Simulation summary

Calculations on a neutral silicon-on-gold antisite in LaAu2Si2 [I4/mmm, No. 139] (supercell of 25 atoms) with revPBE yield a D(E) averaged from about 0.4 eV below to about 0.4 eV above EF of 0.280 states/eV per atom.
Calculations on bismuth manganite [R3c, No. 161] with DFT (PBEsol) yield a D(E) averaged from about 0.4 eV below to about 0.4 eV above EF of 0.170 states/eV per atom, a spin polarisation in the vicinity of the Fermi level of 61.80 %, a shear modulus (VRH average) of 52.60 GPa, a Young's modulus (Voigt–Reuss–Hill average) of 139.1 GPa, an elastic constant C11 of 238.2 GPa and an elastic constant C12 of 140.5 GPa.